r2SCAN run on cubic Dy₄Ga₁₂Pd (space group Im-3m) finished: L* value = 83, redness (a*) = 0.00, colour coordinate b* = -2, colour coordinate C* (CIELAB) = 2
r2SCAN run on hexagonal GaLiNi (space group P6₃/mmc) finished: L* value = 80, redness (a*) = 5, colour coordinate b* = 11, colour coordinate C* (CIELAB) = 12
r2SCAN run on tetragonal AcB₄Co₄Y (space group P4/mmm) finished: L* value = 75, redness (a*) = 2, colour coordinate b* = 8, colour coordinate C* (CIELAB) = 8
r2SCAN run on tetragonal BaGaMg₂Rh (space group P4/mmm) finished: L* value = 71, redness (a*) = 0.00, colour coordinate b* = -6, colour coordinate C* (CIELAB) = 6
r2SCAN run on tetragonal Ag₂Mg₃ (space group I4/mmm) finished: L* value = 91, redness (a*) = -1, colour coordinate b* = 0.00, colour coordinate C* (CIELAB) = 1
r2SCAN run on SrMn2C2 (space group I4/mmm) finished: L* value = 67, redness (a*) = 3, colour coordinate b* = 12, colour coordinate C* (CIELAB) = 12
r2SCAN run on trigonal Ba₂InPd₄Sn (space group P-3m1) finished: L* value = 73, redness (a*) = 1, colour coordinate b* = 2, colour coordinate C* (CIELAB) = 2
r2SCAN run on orthorhombic Pd₅Si₃Sr (space group Cmcm) finished: L* value = 79, redness (a*) = 1, colour coordinate b* = 4, colour coordinate C* (CIELAB) = 4
r2SCAN run on tetragonal AgIn₆La (space group P4/mmm) finished: L* value = 84, redness (a*) = -1, colour coordinate b* = -3, colour coordinate C* (CIELAB) = 3
r2SCAN run on rhombohedral Hg (space group R-3m) finished: L* value = 73, redness (a*) = -7, colour coordinate b* = -18, colour coordinate C* (CIELAB) = 19
r2SCAN run on orthorhombic Ni₂SnTi₂ (space group Cmmm) finished: L* value = 78, redness (a*) = 3, colour coordinate b* = -2, colour coordinate C* (CIELAB) = 3
r2SCAN+rVV10 run on rhombohedral SbScTeY (space group R3m) finished: L* value = 67, redness (a*) = -2, colour coordinate b* = 1, colour coordinate C* (CIELAB) = 2
r2SCAN run on orthorhombic Au₆Ca₅Mg (space group Immm) finished: L* value = 80, redness (a*) = 2, colour coordinate b* = 5, colour coordinate C* (CIELAB) = 5
r2SCAN run on orthorhombic MgPtZr (space group Pnma) finished: L* value = 80, redness (a*) = 0.00, colour coordinate b* = 6, colour coordinate C* (CIELAB) = 6
r2SCAN run on monoclinic Ag₃Al₂Zn₄ (space group C2/m) finished: L* value = 91, redness (a*) = -1, colour coordinate b* = 4, colour coordinate C* (CIELAB) = 4
r2SCAN run on orthorhombic Ge₄Li₉ (space group Cmcm) finished: L* value = 60, redness (a*) = 9, colour coordinate b* = 0.00, colour coordinate C* (CIELAB) = 9
r2SCAN run on orthorhombic FeMn (space group Pmmn) finished: L* value = 79, redness (a*) = 2, colour coordinate b* = 0.00, colour coordinate C* (CIELAB) = 2
r2SCAN run on Zr4AuGe (space group P4/mcc) finished: L* value = 80, redness (a*) = -1, colour coordinate b* = 9, colour coordinate C* (CIELAB) = 9
r2SCAN run on monoclinic MoPt₂Rh₆ (space group C2/m) finished: L* value = 90, redness (a*) = 0.00, colour coordinate b* = 2, colour coordinate C* (CIELAB) = 2
r2SCAN run on tetragonal CaGe₂NiSi (space group I4mm) finished: L* value = 77, redness (a*) = 1, colour coordinate b* = -5, colour coordinate C* (CIELAB) = 5
r2SCAN run on Au8AlGe2 (space group Immm) finished: L* value = 87, redness (a*) = -1, colour coordinate b* = 3, colour coordinate C* (CIELAB) = 3
r2SCAN run on tetragonal TiZn₃Zr₁₂ (space group P4/mmm) finished: L* value = 81, redness (a*) = 2, colour coordinate b* = 3, colour coordinate C* (CIELAB) = 4
r2SCAN run on cubic AgLaMgY (space group F-43m) finished: L* value = 74, redness (a*) = 3, colour coordinate b* = 0.00, colour coordinate C* (CIELAB) = 3
r2SCAN run on Zr2Cu4As5 (space group I4/mmm) finished: L* value = 78, redness (a*) = 0.00, colour coordinate b* = 5, colour coordinate C* (CIELAB) = 5